Computed values

tetragonal Ba4As2Se [I-42d], neutral Se vacancy; r2SCANh; change in net magnetic moment per vacancy 0.00 μ_B
tetragonal PbSm2ZrO7 [P4_122], neutral O vacancy; r2SCAN (remark: 4f moments left out); change in net magnetic moment per vacancy 0.00 μ_B
orthorhombic MoGaB [Cmcm], neutral Ga vacancy; r2SCAN; change in net magnetic moment per vacancy 0.00 μ_B
trigonal In2Ti4V2N5 [P-3m1], neutral In vacancy; r2SCAN; change in net magnetic moment per vacancy 0.11 μ_B
monoclinic ZnHfZrN3 [Cm], neutral Zn vacancy; r2SCAN; change in net magnetic moment per vacancy 0.00 μ_B
Y2MgPdO6 [P21/c], neutral O vacancy; r2SCAN; change in net magnetic moment per vacancy 0.00 μ_B
tetragonal LaMnSb2 [P4/nmm], neutral Mn vacancy; r2SCAN; change in net magnetic moment per vacancy 3.48 μ_B
orthorhombic DyRuSi [Pnma], neutral Dy vacancy; r2SCAN (remark: 4f moments left out); change in net magnetic moment per vacancy 0.00 μ_B
TlBa2NbO6 [Fm-3m], neutral O vacancy; r2SCAN; change in net magnetic moment per vacancy 0.00 μ_B
Y2Rh6B [Fm-3m], neutral Y vacancy; r2SCAN; change in net magnetic moment per vacancy 0.00 μ_B
monoclinic Cs4ZnSe3 [P2_1/m], neutral Zn vacancy; r2SCAN; change in net magnetic moment per vacancy 0.00 μ_B
triclinic Ba3V6O17(O2) [P1], neutral vanadium vacancy; r2SCAN; change in net magnetic moment per vacancy 1 μ_B
triclinic Hf2TiNb4C5 [P-1], neutral C vacancy; r2SCAN; change in net magnetic moment per vacancy 0.00 μ_B
Gd3Ni2B2N3 [I4/mmm], neutral N vacancy; r2SCAN; change in net magnetic moment per vacancy 1.42 μ_B
CaZnOS [P63mc], neutral O vacancy; r2SCAN; change in net magnetic moment per vacancy 0.00 μ_B
Sc3Mn3Al7Si5 [P63/mmc], neutral Mn vacancy; r2SCAN; change in net magnetic moment per vacancy 0.13 μ_B
tetragonal Sr2LaCu2O7 [I4/mmm], neutral O vacancy; r2SCAN; change in net magnetic moment per vacancy 0.42 μ_B
SrMgMo6S8 [P1], neutral S vacancy; r2SCAN+rVV10; change in net magnetic moment per vacancy 0.00 μ_B
orthorhombic Pt5Ga3 [Pbam], neutral Pt vacancy; r2SCAN; change in net magnetic moment per vacancy 0.00 μ_B
M-type GdTaO4, neutral O vacancy; r2SCAN; change in net magnetic moment per vacancy 0.00 μ_B
rhombohedral BiSb3Te6 [R3m], neutral Te vacancy; r2SCAN+rVV10; change in net magnetic moment per vacancy 0.00 μ_B
tetragonal LiBe2BO4 [I-42m], neutral O vacancy; HSE06; change in net magnetic moment per vacancy 0.00 μ_B
Ba7Si21N32 [Pm], neutral Si vacancy; r2SCAN; change in net magnetic moment per vacancy 0.00 μ_B
orthorhombic Li13Zn11N12 [Pmm2], neutral N vacancy; r2SCAN; change in net magnetic moment per vacancy 0.00 μ_B